Computed values

Compound, Symmetry, Method, Remark, Result
cubic SrF2(111)/hexagonal MoS2(0001), -, r²SCAN+rVV10 with HSE06 band edges, -, valence-band offset (SrF2 minus MoS2) -3.60 eV; conduction-band offset (SrF2 minus MoS2) 4.02 eV
cubic BaSnO3(110)/tetragonal SnO2(100), -, r²SCAN+rVV10 with HSE06 band edges, -, valence-band offset (BaSnO3 minus SnO2) 0.162 eV; conduction-band offset (BaSnO3 minus SnO2) -0.106 eV
interface between YAs and Cd2SeTe(110), -, r2SCAN meta-GGA, -, interface energy E_int 0.323 J m-2
β-Ta2N(11-2-1) on top of orthorhombic BeSiN2(100), -, r²SCAN+rVV10 with HSE06 band edges, this method failed a lab check: a barrier's change between two metals on one substrate, Schottky barrier height for electrons 3.62 eV; Schottky barrier height for holes 2.88 eV
cubic TiW(100) [bcc (100)] on top of zircon-type ZrSiO4(110), -, r²SCAN+rVV10 with HSE06 band edges, this method failed a lab check: a barrier's change between two metals on one substrate, Schottky barrier height for electrons 1.38 eV; Schottky barrier height for holes 5.11 eV
rhombohedral RbLaS2(0001)/trigonal HfS2(0001), -, r²SCAN+rVV10 with HSE06 band edges, -, valence-band offset (RbLaS2 minus HfS2) 1.26 eV; conduction-band offset (RbLaS2 minus HfS2) 2.84 eV
hexagonal SrCuAs(11-20)/tetragonal Sr4As2O(101), -, r²SCAN+rVV10 with HSE06 band edges, -, valence-band offset (SrCuAs minus Sr4As2O) 0.674 eV; conduction-band offset (SrCuAs minus Sr4As2O) -0.550 eV
La2AuZnGe2, Pmm2, r2SCAN meta-GGA, the magnetic order is undecided, max. atomic moment 0.05 μ_B; magnetization 0.02 T; abs(P(E_F)) 5 %